{"compound": "Pt8SeS7", "space_group": "P1", "method": "HSE06", "excess enthalpy over a mechanical mixture of P42/m PtS and P42/m PtSe [meV per atom]": 6.612}